Task: estimate the r2SCAN meta-GGA result for rhombohedral SnAlMo3Nb3 (R3, no. 146).
Answer: formation energy -0.21 eV/atom

Q: What does r2SCAN meta-GGA give for Li2YScSe4 (P2/m)?
A: The formation energy is -1.90 eV/atom.

Q: What does r2SCAN meta-GGA give for hexagonal Al6Ga2Fe (P-62m, no. 189)?
A: The formation energy is -0.05 eV/atom.

Task: estimate the HSE06 hybrid DFT result for tetragonal InCuCa2 (P4/mmm, no. 123) (remark: doubtful: it includes the strain energy of another functional's geometry).
Answer: formation energy -0.23 eV/atom